DFT-r2SCAN gives Cs2FeGaS4 (C2/m) a maximum magnetic moment on an individual atom of 3.42 μ_B and a saturation magnetisation μ_0M_s of 0.00 T. DFT-r2SCAN predicts that CrVO3(OH) (Pm) has a maximum magnetic moment on an individual atom of 2.37 μ_B, a saturation magnetisation μ_0M_s of 0.76 T and an energy change from FM to the most stable non-FM ordering of 16 meV per magnetic atom. r2SCAN+rVV10 predicts that Cu2TcBr6 (R-3) has a maximum magnetic moment on an individual atom of 2.07 μ_B, a saturation magnetisation μ_0M_s of 0.00 T and an energy change from FM to the most stable non-FM ordering of -20 meV per magnetic atom. DFT-PBEsol predicts that Cd2Mn3O8 (C2/m) has a maximum magnetic moment on an individual atom of 2.40 μ_B, a saturation magnetisation μ_0M_s of 0.24 T and an energy change from FM to the most stable non-FM ordering of -6 meV per magnetic atom.